Calculated properties

crystal  space group  system  theory  remark  overall reaction energy per atom removed [eV]
fluorinated α-Al2O3(0001), with 15.3 F per nm²  -  reaction Al* + 3 F* + 2 PEt3(g) → Al vacancy + AlF3(PEt3)2(g) at a top Al atom (originally bonded to 3 O and 3 F), 1.37 nm² cell  ωB97M-V//r2SCAN+rVV10  not checked against measurements  2.40
solid ScF3  Pm-3m  etch reaction ScF3(s) + en(g) → ScF3(en)(g) (en = ethylenediamine)  ωB97M-V//r2SCAN+rVV10  only r2SCAN+rVV10 has a lab check's verdict  1.61
solid GaF3  R-3c  etch reaction GaF3(s) + 3 Hacnac(g) → Ga(acnac)3(g) + 3 HF(g) (acnac = 4-iminopent-2-en-2-olate)  rev-vdW-DF2//r2SCAN+rVV10  only r2SCAN+rVV10 has a lab check's verdict  1.70
(111)-oriented CdF2 surface  -  reaction Cd* + 2 F* + 2 SiCl4(g) → Cd vacancy + CdCl2(g) + 2 SiFCl3(g) at a top Cd atom (originally bonded to 7 F), 1.50 nm^2 surface supercell  r2SCAN+rVV10  this method missed its lab check on which materials etch  2.04
ZnF2(110)  -  reaction Zn* + 2 F* + 2 Hacnac(g) → Zn vacancy + Zn(acnac)2(g) + 2 HF(g) (acnac = 4-iminopent-2-en-2-olate) at a top Zn atom (originally bonded to 5 F), 1.65 nm² cell  ωB97M-V//r2SCAN+rVV10  r2SCAN+rVV10 missed its lab check on which materials etch  2.89
HfF4(100) with one added HfF4 unit  -  reaction Hf* + 4 F* + 4 SiI4(g) → HfI4(g) + 4 SiFI3(g) at the added Hf atom (originally bonded to 6 F), 1.52 nm² cell  HSE06-D3(BJ)//r2SCAN+rVV10  r2SCAN+rVV10 missed its lab check on which materials etch  1.02
bulk Ga2O3  C2/m  etch reaction 1/2 Ga2O3(s) + 3 HCl(g) + 2 PEt3(g) → GaCl3(PEt3)2(g) + 1.5 H2O(g)  HSE06-D3(BJ)//r2SCAN+rVV10  only r2SCAN+rVV10 has a lab check's verdict  -2.58
SnF4(001)  -  reaction Sn* + 4 F* + C2H6(g) → Sn vacancy + SnF3(C2H5)(g) + HF(g) at a top Sn atom (originally bonded to 6 F), 1.65 nm² cell  r2SCAN+rVV10  this method missed its lab check on which materials etch  4.87
(01-12)-oriented InF3 surface  -  reaction In* + 3 F* + 3 Htfac(g) → In vacancy + In(tfac)3(g) + 3 HF(g) (tfac = trifluoroacetylacetonate) at a top In atom (originally bonded to 6 F), 1.17 nm^2 surface supercell  rev-vdW-DF2//r2SCAN+rVV10  r2SCAN+rVV10 missed its lab check on which materials etch  2.91
solid MgCl2  R-3m  etch reaction MgCl2(s) + dmpe(g) → MgCl2(dmpe)(g) (dmpe = 1,2-bis(dimethylphosphino)ethane)  HSE06-D3(BJ)//r2SCAN+rVV10  only r2SCAN+rVV10 has a lab check's verdict  0.83
(0001)-oriented LaF3 surface  -  reaction La* + 3 F* + 3 Hacnac(g) → La vacancy + La(acnac)3(g) + 3 HF(g) (acnac = 4-iminopent-2-en-2-olate) at a top La atom (originally bonded to 9 F), 1.33 nm^2 surface supercell  rev-vdW-DF2//r2SCAN+rVV10  r2SCAN+rVV10 missed its lab check on which materials etch  5.99
glassy ZrF4  -  reaction Zr* + 4 F* + 4 Al(CH3)3(g) → Zr vacancy + Zr(CH3)4(g) + 4 AlF(CH3)2(g) at a top Zr atom (originally bonded to 6 F), 1.39 nm^2 surface supercell  rev-vdW-DF2//r2SCAN+rVV10  r2SCAN+rVV10 missed its lab check on which materials etch; one site of one small amorphous model  3.80